Simulation summary

1. BaRhPdSn2 (I-4m2): r2SCAN nearest neighbours (Pd–Sn) 2.64 Å, nearest neighbours (Rh–Sn) 2.64 Å, nearest neighbours (Ba–Rh) 3.69 Å
2. VWMnCo9 intermetallic (R3m): r2SCAN magnetisation 1.11 T, spin polarisation at Fermi level -53 %
3. ReO2Cl3 (Pnnm): r²SCAN+rVV10 electron mass (along b) 8.9 m_e, electron mass (along a) 19 m_e
4. C10H12N2O4S (P-1): r²SCAN+rVV10 bulk modulus 14 GPa